Computed values

According to r²SCAN+rVV10, a free-standing (-111) film of 3 cation layers cut from monoclinic (P21/c) HfO2 (in-plane lattice relaxed, with areas as cut, bare) (remark: not checked against measurements) has a surface energy σ (mean of both faces) of 1.45 J/m2, a ΔE_tot w.r.t. the bulk P21/c phase of 657.3 meV per cation and a magnitude of the vacuum-level step across the film of 0.00 eV.

At the transition-state theory on HSE06-D3(BJ)//r²SCAN+rVV10 level, bis(cyclopentadienyl)cobalt adsorbed on a full inhibitor layer of bis(dimethylamino)dimethylsilane (bound by SiMe2(NMe2)2 + H* → SiC4H12N* + C2H7N; 2.1 per nm²) on a-SiO2 slab with 4.1 surface OH per nm² (1.45 nm² periodic slab model) (remark: not checked against measurements; one patch of a glass that a learned potential made; the slab has a lower form; with estimated vibrations) shows an Arrhenius activation energy Ea,des for desorption of the intact molecule, T = 250 °C of 0.65 eV, a log10 of the molecular desorption rate constant in s⁻¹ at 150 °C of 8.4, a log10 of the molecular desorption rate constant in s⁻¹ at 250 °C of 9.9 and a log10 of the molecular desorption rate constant in s⁻¹ at 350 °C of 10.9.